| compound | space group | case | method | remark | result |
|---|---|---|---|---|---|
| TaZr$_2$Se$_6$ | C2/m | - | SevenNet-l3i5 (machine-learned potential) | doubtful: it includes the strain energy of another functional's geometry | heat of formation -1.12 eV per atom |
| Sn$_5$In$_2$ | Immm | (100) slab, film 5.0 angstroms in thickness | GAM | - | work function Φ 3.83 eV |
| SnMgK$_2$Te$_4$ | I$\bar{4}$2m | - | HSE06 | - | volume per atom 35.0 Å³/atom |
| WRh5 | Amm2 | neutral Rh vacancy (site 2 of 5), 36-atom cell, W-rich | PET-OMAD-S (machine-learned potential) | - | defect formation energy 1.86 eV |
| Rh$_3$Zr$_2$Hf | - | (001) slab, thickness t ≈ 15 Å (ordered-cell indices), Co substitution at the outermost Rh sites | r²SCAN | - | work function Φ 3.79 eV |
| TbPtSb | F-43m | - | HISS | - | max. atomic spin moment m$_s$ 6.028 Bohr magnetons |
| Li$_3$PSO$_3$ | Cm | - | PBEsol | doubtful | hole effective mass m$_h$* harmonically averaged over directions 2.084 m₀ |
| BaCoTe2O8 | C2/m | - | PBEsol | - | θ$_D$^el 253.3 K |
| Hf$_6$GeAs$_2$ | P$\bar{6}$2m | (10$\bar{1}$0) slab, film 12.4 angstroms in thickness | PBEsol | - | DOS near E$_F$ (about ±0.2 eV) 0.778 states/eV per atom |
| Ir$_2$S$_3$ | Pbcn | (010) slab, film 9.0 angstroms in thickness | HSE06 | - | computed minimum direct band gap 0.839 eV |
| Zn$_3$AgRh$_2$ | P4/mmm | neutral Ag$_{\mathrm{Rh}}$ center, 24-atom supercell, elemental reference states | HSE06 | doubtful: it includes the strain energy of another functional's geometry | defect formation energy 1.03 eV |
| Sn$_2$Ga$_3$PtCa$_3$ | P$\bar{6}$2m | - | PET-MAD-S 1.6 (machine-learned potential) | - | isotropic shear modulus μ (Hill approximation) 30.55 GPa; Hill Young's modulus E$_H$ 77.88 GPa; elastic stiffness coefficient c$_{11}$ 81.99 GPa; elastic stiffness coefficient c$_{12}$ 38.24 GPa; elastic stiffness coefficient c$_{13}$ 43.61 GPa; elastic stiffness coefficient c$_{33}$ 109.9 GPa |
| W2Mo3S4Se6 | Cm | sheet, 1 layer | HSE06+D3(BJ) | - | computed minimum direct band gap 2.003 eV |
| Ge$_7$C | P$\bar{4}$3m | - | r²SCAN | - | heat of formation 0.30 eV per atom |
| Pd$_2$PtHf | I4/mmm | - | LDA | - | DOS near E$_F$ (about ±0.2 eV) 0.416 states/eV per atom; average band velocity magnitude at E$_F$ 4.406 10⁵ m/s |
| Ba$_4$C$_4$BrCl | C2 | - | r²SCAN | - | average distance between Br and its 6 nearest neighbours 3.420 Å; average distance between Cl and its 6 nearest neighbours 3.376 Å |
| MoW$_4$Ta$_2$ | Cm | (010) slab, film 9.0 angstroms in thickness | r²SCAN | - | surface energy per unit area 3.26 J/m^2 |
| PtGaGe | F-43m | neutral Ge-on-Pt antisite, 24-atom cell | LDA | - | DOS near E$_F$ (about ±0.4 eV) 0.327 states/eV per atom |
| AlZrSc | I4mm | (100) slab, film 11.0 angstroms in thickness | HSE06 | - | DOS near E$_F$ (about ±0.2 eV) 0.730 states/eV per atom |
| AlZn$_3$Ca$_2$ | P6$_3$/mmc | - | PBEsol | - | volume per atom 19.4 Å³/atom |
| Al$_3$RhLa$_3$Ge$_2$ | P31m | neutral Al$_{\mathrm{La}}$ center, 27-atom supercell, elemental reference states | HSE06 | doubtful: it includes the strain energy of another functional's geometry | defect formation energy 2.45 eV |
| InAlB$_2$Sb$_3$As | Cm | - | r²SCAN+rVV10 | - | heat of formation 0.21 eV per atom |
| SnGa$_3$Co$_2$ | Fmm2 | - | PET-OMat-S (machine-learned potential) | - | θ$_D$^el 330.9 K |
| SrNi4P2 | Cmmm | (100) surface, 9.7 Å film | r²SCAN+rVV10 | - | computed energy band gap 0.00 eV |